Simulation summary

When a (110)-oriented surface of NiW (space group P4/mmm, No. 123) (5.6 Å thick layer) is calculated with r²SCAN, the surface formation energy is 3.15 J m-2.

When a neutral missing N atom (site 1 of 6) in ScAl$_{5}$N$_{6}$ (space group Cm, No. 8) (36 atoms/cell) is calculated with r²SCAN, the net magnetic moment of the simulation cell (spin only) is 1 μB and the maximum spin magnetic moment on a single atom is 0.242 μB.

We ran GGA-PBEsol on Pb$_{2}$SeTe (space group P4mm, No. 99) and found that its mean atomic volume is 31.3 Å³ per atom.

When a two-dimensional crystal of beta-hafnium nitride bromide (space group R$\bar{3}$m, No. 166) (3 monolayers) is calculated with r2SCAN+rVV10, the theoretical direct gap E$_{g}$,dir is 2.752 eV.

When a two-dimensional crystal of Sn$_{3}$ZnO$_{4}$ (space group Pmm2, No. 25) (2 monolayers) is calculated with r²SCAN (remark: doubtful), the VBM depth below vacuum is 4.95 eV.

When SiGe (space group P1, No. 1) is calculated with HSE, the theoretical widest gap in the density of states around E$_{F}$ is 1.200 eV and the theoretical E$_{LUMO}$ − E$_{HOMO}$ is 1.200 eV. As measured, Si0.5Ge0.5 (alloy, amorphous) has an optical gap of 1.45 eV (film, hydrogenated a-Si,Ge:H, about 50 at.% Ge, glow discharge, Tauc plot).

We ran GGA-PBEsol on Se substituting for As (site 2 of 2) in Ga3NAs2 (space group P3m1) (1 in 8) and found that its N(E) within ~0.4 eV of E$_{F}$ is 0.102 states/eV per atom.

When Fe$_{3}$Rh$_{3}$Si$_{2}$Ge (space group P$\bar{6}$, No. 174) is calculated with GGA-PBEsol, the magnetic moment is 0.93 μB/atom.

We ran SevenNet-0 (machine-learned potential) on a (110)-oriented surface of chalcopyrite beryllium silicon nitride (space group I$\bar{4}$2d, No. 122) (5.8 Å thick layer) and found that its surface formation energy is 2.19 J m-2.

When a neutral C-on-Si antisite defect (site 1 of 5) in SnSi$_{5}$C$_{6}$ (space group P3m1, No. 156) (36 atoms/cell) is calculated with GGA-PBE, the average nearest-neighbor outward relaxation at the defect site is -0.229 Å and the largest displacement of a host atom is 0.231 Å.

We ran GGA-PBE on Ge$_{2}$Sc$_{2}$Te$_{5}$ (space group Cm, No. 8) and found that its a-axis lattice constant is 13.31 Å, its b-axis lattice constant is 5.942 Å, its unit cell dimension c is 9.423 Å, its crystallographic density D$_{x}$ is 5.461 g/cm3, its mean nearest-neighbour distance is 2.842 Å and its lattice parameter β (conventional cell) is 134.6 deg.

When the (100) surface of NiFe (space group C2/m) (8.3 Å film) is calculated with GGA-PBE, the surface formation energy is 1.95 J m-2.

When a sheet of InGaSe2 (space group P3m1) (3 layers) is calculated with PBE+D3(BJ), the theoretical direct gap E$_{g}$,dir is 0.810 eV.

When a neutral Ti vacancy in TiTaSi4 (space group F222) (36-atom cell, from the pure elements) is calculated with GGA-PBEsol, the E$_{form}$ is 4.02 eV.

When As on a lattice site (site 1 of 2) in silicon-XII (1 of 32 replaced) is calculated with r²SCAN, the a-axis lattice constant is 9.428 Å, the unit cell dimension c is 5.678 Å, the mean distance between the dopant and its 4 nearest neighbours is 2.450 Å and the ΔV$_{atom}$/V$_{atom}$ is 0.561 %.

We ran DFT-LDA on a Sn dopant on a Bi site in BiSbS$_{2}$I$_{2}$ (space group Pmc2$_{1}$, No. 26) (1 of 4 replaced) (remark: doubtful: the moment doesn't fit the electron count, so bands are partly filled on this k-mesh) and found that its theoretical widest gap in the density of states around E$_{F}$ is 1.036 eV and its theoretical E$_{LUMO}$ − E$_{HOMO}$ is 0.000 eV.

We ran GGA-PBE on Cd1 Ge2 Li2 Si1(11-20) (space group No. 160) (4.3 Å film) and found that its surface formation energy is 0.39 J m-2.

When a two-dimensional crystal of W$_{2}$MoS$_{3}$Se$_{3}$ (space group Cm, No. 8) (thickness 1 layer) is calculated with HSE06@PBE (remark: doubtful), the EA is 3.16 eV.

When a neutral missing Si atom (site 3 of 4) in SnSi$_{4}$C$_{3}$Ge$_{2}$ (space group Cm, No. 8) (30 atoms/cell) is calculated with GFN1-xTB (tight binding), the N(E) within ~0.4 eV of E$_{F}$ is 0.330 states/eV per atom.

When a sheet of 2H-MoTe2 (space group P63/mmc) (2 layers) is calculated with rVV10 (remark: doubtful), the reciprocal of the direction-averaged inverse hole effective mass is 3.309 mₑ.

When a two-dimensional crystal of MoWS$_{4}$ (space group C2/m, No. 12) (thickness 1 layer) is calculated with r²SCAN, the EA is 4.11 eV.

We ran GGA-PBEsol on ZrSiO4 (space group Pmc21) (remark: doubtful) and found that its reciprocal of the direction-averaged inverse hole effective mass is 3.694 mₑ.

We ran MACE-MPA-0 (machine-learned potential) on a (10$\bar{1}$0)-oriented surface of 4H-silicon carbide (5.3 Å thick hydrogen-passivated film) and found that its surface formation energy with respect to the bulk and H$_{2}$ molecules is -0.429 J m-2.

When KRbPd$_{3}$Te$_{4}$ (space group Fdd2, No. 43) is calculated with MACE-MPA-0 (machine-learned potential), the mean atomic volume is 31.3 Å³ per atom.